Simulation summary

amorphous phase of In-Ga-Zn-O with 4:2:3 cation stoichiometry, Ga atom (bonded to 5 O at 1.89 to 2.03 Å), melt-quench model no. 3, without defects | r²SCAN (remark: such values missed their lab check; a learned potential made the glass) | NQCC C_Q for Ga-71: 13.4 MHz | electric-field-gradient (EFG) asymmetry η: 0.54
the gas-phase reaction [Sc(SH)3]2 → 2 Sc(SH)3 | ωB97M-V//PBE0-D3(BJ) (remark: not checked against measurements) | dissociation enthalpy ΔH at 298 K: 223.3 kJ mol⁻¹ | reaction Gibbs energy, ΔrG, at T = 298 K and p = 1 bar: 158 kJ mol⁻¹ | reaction Gibbs energy, ΔrG, at T = 500 K and p = 1 bar: 114 kJ mol⁻¹ | reaction Gibbs energy, ΔrG, at T = 700 K and p = 1 bar: 71 kJ mol⁻¹
c-indium oxide, Mo–O complex (Mo_In–O_i), charge +3, C1 symmetry, local vibrational mode: the only one found about its light atoms, mainly a stretch of O-O | r²SCAN (remark: its lab check passed, but had no case like this; the defect has a further local mode, which wasn't calculated) | harmonic ¹⁶O → ¹⁸O isotope shift for the defect O atom: -24.9 1/cm | change in harmonic vibrational wavenumber when one ¹⁶O located 1.45 Å from the defect's oxygen is replaced by ¹⁸O: -26.1 1/cm
LaF3 (0001), reaction La(HCOO)3* → La vacancy + La(HCOO)3(g) at a top La atom (originally bonded to 9 F), 1.33 nm^2 surface supercell | ωB97M-V//r²SCAN+rVV10 (remark: not checked against measurements) | desorption energy of the etching product: 6.59 eV
gas-phase dissociative electron attachment e⁻ + GeCl(OMe) → Ge(OMe) + Cl⁻ | ωB97M-V//ωB97X-D3(BJ) (remark: not checked against measurements) | thermochemical onset at 0 K: 0.73 eV
amorphous In-Ga-Zn oxide (In:Ga:Zn = 1:1:2), O atom (bonded to 2 In and 1 Zn; 3.58 Å from the defect) at an O vacancy holding one H (charge +1; as H on metal; the missing O was bonded to 1 Ga and 2 Zn; nearest metals Zn at 1.7 Å, Zn at 1.8 Å, Ga at 2.6 Å, Zn at 3.1 Å and Ga at 3.2 Å) | LAK on r²SCAN geometries (remark: such values missed their lab check; a learned potential made the glass) | electric quadrupole coupling constant C_Q of the O-17 nucleus: 4.84 MHz
In-Ga-O in the amorphous phase (In:Ga at. ratio 1:1), O atom (bonded to 1 In and 2 Ga; 2.35 Å from the defect) at an O vacancy holding two H (charge 0; as two H on metals; the missing O was bonded to 1 In and 2 Ga; nearest metals Ga at 1.9 Å, Ga at 2.0 Å, In at 2.2 Å, In at 3.5 Å and Ga at 3.7 Å) | LAK on r²SCAN geometries (remark: such values missed their lab check; a learned potential made the glass) | electric quadrupole coupling constant C_Q of the O-17 nucleus: 5.79 MHz
H–Si(100)(2×1) with one Si–H bond per dimer atom, surface Si atom (bonded to H and Si, and to 2 C of the adsorbate; 2.4 Å above the adsorbate-free surface's top heavy atom) beside reacted InMe3 (split into CH3In (on Si) and 2 × CH3 (on Si)), 0.85 nm⁻² coverage | HSE06 ΔSCF on r²SCAN+rVV10 geometries (remark: its lab check passed, but had no case like this; other products may be lower) | Si 2p3/2 BE (vs. E_vac of the adsorbate-free surface, one-point calibration to experiment): 104.87 eV | silicon 2p3/2 core-electron binding energy shift (ΔCEBE) from the same level in the substrate: 0.96 eV
ruthenium aluminide (Pm-3m, no. 221), suspended (110)-oriented film, 1.9 nm in thickness,, thickness: 9 atomic layers, top-side adsorbate: ordered F at 7.9 atoms/nm², temperature: 300 K, transport direction: [001] | r²SCAN (remark: not checked against measurements) | conductance per unit width in the ballistic limit (Fermi energy shifted by -0.2 eV): 28.7 G₀/nm | conductance per unit width in the ballistic limit (Fermi energy shifted by -0.1 eV): 28.0 G₀/nm | conductance per unit width in the ballistic limit (Fermi energy shifted by +0.1 eV): 26.7 G₀/nm | conductance per unit width in the ballistic limit (Fermi energy shifted by +0.2 eV): 23.6 G₀/nm
copper dialuminide (I4/mcm, no. 140), interstitial Ar, preferred site, Ar with 8 Al and 4 Cu as neighbors, host Al displaced from regular lattice positions | r²SCAN | partial charge on argon from Bader analysis: -0.34 e | QTAIM atomic basin volume of Ar: 18.1 Å^3
TiO2:In,H (rutile, 2 In_Ti + 2 H_i in 8 f.u.), lowest arrangement found, stress-free, space group Ima2 | HSE06 on r²SCAN+rVV10 geometries (remark: not checked against measurements) | calculated bandgap energy: 3.8 eV
Al(CH3CH(CH2)CH3)2Cl → Al(CH3CH(CH2)CH3)Cl + CH3CH(CH2)CH3 (all species adsorbed, CoAl(110), Al/Co termination) | optB88-vdW//rev-vdW-DF2 (remark: the same calculation in rev-vdW-DF2 missed its lab check; no saddle, as the path falls straight to the products) | E_max(proposed path) − E(adsorbed reactant): 0.12 eV | apparent activation energy along the proposed path, relative to the reactant in the gas phase: -2.00 eV
β-silicon nitride, interstitial Ag, spin state with total moment 1 μB for defect charge 0 and 0 μB for defect charge -1 | DD-r²SCAN | ΔQ in the one-dimensional configuration coordinate diagram (0/-1): 2.13 amu^½ Å | max. atomic displacement, 0/-1: 0.26 Å
reaction Al(dmap)Cl* → Al(dmap)* + Cl* on Al/Ni-terminated NiAl(110), dmap: 1-dimethylamino-2-propoxide | harmonic transition-state theory on optB88-vdW//rev-vdW-DF2 (remark: the same calculation in rev-vdW-DF2 missed its lab check on barriers; a lower minimum than the products' lies just after the saddle) | log10 of the reverse rate constant in s⁻¹ at 300 °C, per site at unit coverages: 13.1
Cl atom transfer from adsorbed SiBrCl to the Si-terminated NbSi2(10-12) surface, leaving SiBr* | harmonic transition-state theory on optB88-vdW//rev-vdW-DF2 (remark: the same calculation in rev-vdW-DF2 missed its lab check on barriers) | log10 of the rate constant of the forward reaction in s⁻¹ at 200 °C: 9.8 | log10 of the rate constant of the forward reaction in s⁻¹ at 300 °C: 10.3 | log10 of the rate constant of the forward reaction in s⁻¹ at 400 °C: 10.6 | log10 of the reverse rate constant in s⁻¹ at 300 °C, per site at unit coverages: 3.5
SiCl(ads) on TiSi(210) (Si-term., b < c < a) | RPBE//rev-vdW-DF2 (remark: the same calculation in rev-vdW-DF2 missed its lab check) | formation energy E_f with respect to gaseous SiH4, HCl and H2: -0.53 eV
an isolated pair of neutral Al and Br atoms, lowest electronic state found, head-on collision, by centre-of-mass energy | scalar-relativistic LDA (remark: not checked against measurements) | distance of closest approach at 1000 eV: 0.4875 Å | distance of closest approach at 3000 eV: 0.320 Å
one Mg atom on free-standing monolayer h-BN with a single N vacancy | rev-vdW-DF2 on r²SCAN+rVV10 geometries (remark: not checked against measurements) | energy barrier for penetration through the sheet from above, measured from the landing site: 3.40 eV | penetration barrier from below, relative to the landing site: 3.40 eV
O vacancy near the interface of Al2O3 on cation-terminated In0.5Ga0.5As(001), 3.3 Å into the amorphous Al2O3 from interface 2, the lower cation-terminated (001) face of In0.5Ga0.5As against Al2O3, at a site bonded to 3 Al | HISS (remark: one site in one model; shallow levels aren't counted; a nearby site is lower; a lower state of another sort isn't counted; a lower structure may be missing) | stable charge state q for EF anywhere in the In0.5Ga0.5As band gap: 2 e
Si-terminated bare CoSi2(111) surface (outermost trilayer Si-Co-Si), surface Si atom (bonded to 3 Co and 3 Si, and to F of the adsorbate; 0.6 Å above the adsorbate-free surface's top heavy atom) beside reacted MoF6 (split into F4Mo (on Co and Si) and 2 × F (on Si)), 0.91 nm⁻² coverage | RPBE ΔSCF on r²SCAN+rVV10 geometries (remark: its lab check passed, but had no case like this; other products may be lower) | binding energy Eb of the silicon 2p3/2 level with respect to the Fermi energy after calibration to one experimental line: 100.47 eV | silicon 2p3/2 core-electron binding energy shift (ΔCEBE) from the same level in the substrate: 0.98 eV
4H-silicon carbide, interstitial Ir, net spin moment: 1 μB for charge +2, 0 μB for charge +1, metastable defect configuration for charge +2 | HSE (remark: one charge is never the lowest (negative U); such energies were too low in their lab check) | vertical emission energy for recombination of a conduction band electron with the defect in charge state +2: 2.39 eV | vertical photoionisation energy for hole release from charge state +2: 0.75 eV
bare Cu(111) surface, trichloro(cyclopentadienyl)hafnium adsorbed on a full inhibitor layer of butanethiol (bound by BuSH → C4H9S* + ½ H2; 6.1 per nm²), simulation cell cross-section 1.48 nm² | optB88-vdW//r²SCAN+rVV10 (remark: not checked against measurements) | adsorption energy for molecular (undissociated) adsorption, negative if favorable: -0.53 eV
gas-phase reaction Hf(MeCp)2(CH3)2 + cyclo[NHSiH2NHSiH2] → Hf(cyclo[NSiH2NHSiH2])(MeCp)2(CH3) + CH4, second reactant: a molecular model of a silazane ring of two Si; surface modeled: silicon nitride | transition-state theory with Eckart tunneling on r²SCAN-D4//ωB97X-D3(BJ) (remark: not checked against measurements; a structure keeps a stray imaginary mode) | log10 rate constant (cm3 molecule-1 s-1, 100 °C, high-P limit): -22.5 | log10 rate constant (cm3 molecule-1 s-1, 200 °C, high-P limit): -21.4 | log10 rate constant (cm3 molecule-1 s-1, 300 °C, high-P limit): -20.6 | log10 rate constant (cm3 molecule-1 s-1, 400 °C, high-P limit): -20.0
SiO2(101) surface (α-cristobalite) bearing 4.9 OH/nm² as single silanols, reaction O-SiHCl2* + H2O + H2O → O-SiHCl(OH)* + HCl + H2O (co-reactant's ligand exchange; following O-H* + SiHCl3 → O-SiHCl2* + HCl; the grafted Si is bonded to one O of the surface), periodic surface cell, 1.63 nm² | r²SCAN+rVV10 | d(H–O) at the TS (bond formed): 1.47 Å | d(H–Cl) at the TS (bond formed): 1.93 Å | d(Si–O) at the TS (bond formed): 1.73 Å | TS bond length of the shorter of the two O–H bonds that are cleaved: 1.01 Å | transition-state interatomic distance of the O–H bond broken in the reaction, larger of two values: 1.05 Å | transition-state interatomic distance of the Si–Cl bond broken in the reaction: 2.69 Å
cyclo-CH2CH2CH2CHCHCH adsorption structure on Ir(111) | rev-vdW-DF2 (remark: this method missed its lab check) | E_f (vs. CH4(g), H2(g)): 3.79 eV
gaseous GaMe(dmae)⁻, singlet, anion of: (2-dimethylaminoethoxo)(methyl)gallium | ωB97X-D3(BJ) | centre-to-ligand Ga–C distance: 2.116 Å | gallium–oxygen distance: 1.975 Å | gallium–nitrogen distance: 2.685 Å | angle between the Ga–C and Ga–N bonds: 89 deg | angle between the Ga–C and Ga–O bonds: 98 deg | angle between the Ga–N and Ga–O bonds: 75 deg
bare NiSi(010), in the setting Pnma, whose b is the shortest axis versus amorphous SiO2 with 4.1 OH per nm², initial uptake of MoCl5 after the inhibitor aniline (100 Pa; a layer with a one-molecule gap in each cell wherever it stays), precursor at 10 Pa | transition-state theory on rev-vdW-DF2//r²SCAN+rVV10 (no better than guessing on published processes) (remark: this method missed its lab check on sticking probabilities; first steps on ideal surfaces, not a film's selectivity; one patch of a glass that a learned potential made; the slab has a lower form; this approach missed its lab check on selectivity; uptake on NiSi(010) is rough; uptake on SiO2 may be too low) | log₁₀(r(NiSi(010))/r(SiO2)), T = 250 °C: 2.0 | log₁₀(r(NiSi(010))/r(SiO2)), T = 400 °C: 2.5 | log₁₀(r(NiSi(010))/r(SiO2)), T = 550 °C: 2.8
the reaction ScCp2Cl(g) + 11/2 [AlH(CH3)2]2(g) → Al3Sc(s) + 2 AlCp(g) + 5 Al(CH3)3(g) + AlCl(g) + 2 H2(g) + 7 CH4(g) | r²SCAN+rVV10//rev-vdW-DF2 (remark: this method missed its lab check, putting depositions too far uphill) | electronic contribution to the reaction energy: 4.40 eV | reaction free energy ΔG(T = 200 °C, pi = 1 bar for each gas): -1.93 eV | reaction free energy ΔG(T = 300 °C, pi = 1 bar for each gas): -3.24 eV | reaction free energy ΔG(T = 400 °C, pi = 1 bar for each gas): -4.53 eV
gas-phase ion-pair formation e⁻ + Ni(C2Me2)(CO)2 → Ni(C2Me2)(CO)⁻ + CO⁺ + e⁻, C2Me2: 2-butyne | ωB97M-V//ωB97X-D3(BJ) (remark: not checked against measurements; the double hybrid and the other functionals disagree) | thermochemical onset at 0 K: 15.31 eV
amorphous Ga-Zn oxide (Ga:Zn = 2:1), Ga atom (bonded to 4 O; 3.29 Å from the defect) at an O vacancy holding one H (charge -1; as H on metal; the missing O was bonded to 3 Ga; nearest metals Ga at 1.4 Å, Ga at 1.6 Å, Ga at 2.2 Å, Ga at 3.4 Å and Zn at 3.4 Å) | HSE06 on r²SCAN geometries (remark: such values missed their lab check; a learned potential made the glass; metals trap two of the electrons, and in HSE06 such forms are almost never as stable as charge +1) | NQCC C_Q for Ga-71: -12.7 MHz
otherwise H-saturated Si(001)(2×1), reaction SiH2Cl2(g) → SiH2Cl* + Cl* (dissociative adsorption) at the two atoms of one dimer (bare Ge and bare Ge), periodic surface cell, 2.36 nm² | transition-state theory on r²SCAN+rVV10 (remark: this method missed its lab check on barriers) | log10(rate/s⁻¹) per free site from the gas at 1 Torr, 400 °C: 1.6 | log10(rate/s⁻¹) per free site from the gas at 1 Torr, 600 °C: 1.6 | log10(rate/s⁻¹) per free site from the gas at 1 Torr, 800 °C: 1.7 | log10(rate/s⁻¹) per free site from the gas at 1 Torr, 1000 °C: 1.7 | common logarithm of the rate constant in s⁻¹ for the adsorbed reactant to cross the barrier at 400 °C: 9.7 | common logarithm of the rate constant in s⁻¹ for the adsorbed reactant to cross the barrier at 600 °C: 10.2
trigonal yttrium oxyfluoride, Zr on the Y site | DD-RSH-CAM | nearest-neighbour distance dNN of Zr (neighbour: O), charge -2: 2.21 Å | Zr off-site displacement, q = -2: 0.32 Å | nearest-neighbour distance dNN of Zr (neighbour: O), charge -3: 2.07 Å | Zr off-site displacement, q = -3: 0.35 Å